First-principles data

At the r²SCAN level, the HfRu/InGaP2(110) contact shows an interface energy of 0.85 J/m².
At the r²SCAN level, the Pd/InGaAs2(001) contact shows an interface energy of -0.88 J/m².
According to r²SCAN, BaSi6 on InP(001) has an interface energy of -0.64 J/m².
According to r²SCAN, the TaMoN/Ga2AsSb(001) contact has an interface energy of 0.76 J/m².
According to r²SCAN, Lu5Si3 on 4H-SiC(000-1) has an interface energy of 1.77 J/m².
According to r²SCAN, ReSi on Si(111), with segregated Se has an interface energy of 0.92 J/m².
According to r²SCAN, the CaGe/Si(110) contact has an interface energy of 0.41 J/m².
At the r²SCAN level, the TiSi2/4H-SiC(000-1) contact shows an interface energy of 2.37 J/m².
At the r²SCAN level, the Ta2B/Ga2AsP(110) contact shows an interface energy of 0.99 J/m².
According to r²SCAN, the Hf2Si/Si(100) contact, with Ca segregated at the interface has an interface energy of 0.89 J/m².
At the r²SCAN level, the YIr2/N-terminated diamond(110) contact shows an interface energy of 6.06 J/m².
According to r²SCAN, the Zr2Rh/CdS(0001) contact has an interface energy of -1.04 J/m².
At the r²SCAN level, the CaSn3/InP(100) contact shows an interface energy of -0.01 J/m².
At the r²SCAN level, the RhSn2/diamond(110) contact shows an interface energy of 4.18 J/m².
According to r²SCAN, Sn on GaP(001) has an interface energy of 0.54 J/m².
According to r²SCAN, the HfN/diamond(111) contact has an interface energy of 2.43 J/m².